DFT results

Calculations on interstitial nickel complexed with substitutional zinc in c-Si (total magnetization (μB): 2 for q = 0, 1 for q = -1) with HSE06 (remark: the spin is unsure; such values missed their lab check) yield a reorganisation energy λ for q = 0, starting at the q = -1 equilibrium geometry of 0.11 eV, a Huang–Rhys S of the final charge state 0 after a vertical transition at the geometry of charge state -1 of 6.4, a ħΩ (charge 0, 0/-1 configuration coordinate) of 16 meV, a reorganisation energy λ for q = -1, starting at the q = 0 equilibrium geometry of 0.10 eV, a Huang–Rhys S of the final charge state -1 after a vertical transition at the geometry of charge state 0 of 5.9 and a ħΩ (charge -1, 0/-1 configuration coordinate) of 16 meV.
With HISS, we obtain for interstitial C in beta-Si3N4 in P63/m (net spin 1 μB at charge +1 and 2 μB at charge 0, in a metastable form at charge +1) (remark: from an extrapolated curve; such values missed their lab check) a reorganisation energy λ for q = +1, starting at the q = 0 equilibrium geometry of 2.13 eV.
Calculations on a hafnium-site vacancy in polar orthorhombic HfO2 in Pca21 (M_tot = 0 μ_B at q = -2, M_tot = 1 μ_B at q = -3, metastable state at q = -2) with r²SCAN (remark: a lower electronic state was found; one charge is never the lowest (negative U); such values missed their lab check) yield a reorganisation energy λ for q = -2, starting at the q = -3 equilibrium geometry of 1.07 eV, a Huang–Rhys S of the final charge state -2 after a vertical transition at the geometry of charge state -3 of 22, a ħΩ (charge -2, -2/-3 configuration coordinate) of 43 meV and a ħΩ (charge -3, -2/-3 configuration coordinate) of 27 meV.
With DD-r2SCAN, we obtain for Cl on C's site in 4H-SiC in P63mc (on the hexagonal site of C, net spin 1 μB at charge 0 and 0 μB at charge -1) (remark: such values missed their lab check) a reorganisation energy λ for q = 0, starting at the q = -1 equilibrium geometry of 0.60 eV, a Huang–Rhys S of the final charge state 0 after a vertical transition at the geometry of charge state -1 of 9.1, a ħΩ (charge 0, 0/-1 configuration coordinate) of 61 meV, a reorganisation energy λ for q = -1, starting at the q = 0 equilibrium geometry of 0.48 eV, a Huang–Rhys S of the final charge state -1 after a vertical transition at the geometry of charge state 0 of 7.1 and a ħΩ (charge -1, 0/-1 configuration coordinate) of 62 meV.
With HISS, we obtain for an oxygen-site vacancy complexed with a hafnium substitutional on indium in monoclinic InGaZnO4 in P2/m (cation-ordered model, In site with 6 nearest-neighbour O averaging 2.19 Å, O site with 1 Ga and 3 In nearest neighbours averaging 2.15 Å, net spin moment 1 μB for charge +2 and 0 μB for charge +1, metastable structure for charge +1) (remark: one charge is never the lowest (negative U); the pair isn't bound at some charges; such values missed their lab check) a reorganisation energy λ for q = +2, starting at the q = +1 equilibrium geometry of 1.26 eV, a Huang–Rhys S of the final charge state +2 after a vertical transition at the geometry of charge state +1 of 55, a ħΩ (charge +2, +2/+1 configuration coordinate) of 19 meV, a reorganisation energy λ for q = +1, starting at the q = +2 equilibrium geometry of 0.97 eV, a Huang–Rhys S of the final charge state +1 after a vertical transition at the geometry of charge state +2 of 38 and a ħΩ (charge +1, +2/+1 configuration coordinate) of 20 meV.
Calculations on interstitial Rh in wurtzite GaN in P63mc (net spin 2 μB at charge +1 and 1 μB at charge 0) with HISS (remark: such values missed their lab check) yield a reorganisation energy λ for q = +1, starting at the q = 0 equilibrium geometry of 1.04 eV and a reorganisation energy λ for q = 0, starting at the q = +1 equilibrium geometry of 1.87 eV.
Calculations on interstitial Ir in α-quartz SiO2 in P3221 (net spin 0 μB at charge +3 and 1 μB at charge +2, in a metastable form at charge +2) with r²SCAN (remark: a lower electronic state was found; an unsure charge correction; one charge would lose its carrier to a band; such values missed their lab check) yield a reorganisation energy λ for q = +3, starting at the q = +2 equilibrium geometry of 1.32 eV, a Huang–Rhys S of the final charge state +3 after a vertical transition at the geometry of charge state +2 of 61, a ħΩ (charge +3, +3/+2 configuration coordinate) of 17 meV, a reorganisation energy λ for q = +2, starting at the q = +3 equilibrium geometry of 1.61 eV, a Huang–Rhys S of the final charge state +2 after a vertical transition at the geometry of charge state +3 of 88 and a ħΩ (charge +2, +3/+2 configuration coordinate) of 15 meV.
Calculations on a silicon-site vacancy in sinoite (Si2N2O) (M_tot = 0 μ_B at q = 0, M_tot = 1 μ_B at q = -1, metastable state at q = 0) with DD-r2SCAN (remark: a lower electronic state was found; one charge is never the lowest (negative U); such values missed their lab check) yield a reorganisation energy λ for q = 0, starting at the q = -1 equilibrium geometry of 2.03 eV and a reorganisation energy λ for q = -1, starting at the q = 0 equilibrium geometry of 2.79 eV.
Calculations on an iron substitutional on aluminum in alpha-Al2O3 (M_tot = 4 μ_B at q = +1, M_tot = 5 μ_B at q = 0, metastable state at q = +1) with r²SCAN (remark: such values missed their lab check) yield a reorganisation energy λ for q = +1, starting at the q = 0 equilibrium geometry of 0.98 eV, a Huang–Rhys S of the final charge state +1 after a vertical transition at the geometry of charge state 0 of 14, a ħΩ (charge +1, +1/0 configuration coordinate) of 57 meV, a reorganisation energy λ for q = 0, starting at the q = +1 equilibrium geometry of 1.24 eV, a Huang–Rhys S of the final charge state 0 after a vertical transition at the geometry of charge state +1 of 18 and a ħΩ (charge 0, +1/0 configuration coordinate) of 61 meV.
With DD-r2SCAN, we obtain for interstitial manganese in zincblende Si0.5Ge0.5 in F-43m (atomically ordered alloy, net magnetization 5 μB/cell (q = +2), 4 μB/cell (q = +1)) (remark: such values missed their lab check) a reorganisation energy λ for q = +2, starting at the q = +1 equilibrium geometry of 0.09 eV, a Huang–Rhys S of the final charge state +2 after a vertical transition at the geometry of charge state +1 of 4.4, a ħΩ (charge +2, +2/+1 configuration coordinate) of 20 meV, a reorganisation energy λ for q = +1, starting at the q = +2 equilibrium geometry of 0.08 eV, a Huang–Rhys S of the final charge state +1 after a vertical transition at the geometry of charge state +2 of 4.1 and a ħΩ (charge +1, +2/+1 configuration coordinate) of 21 meV.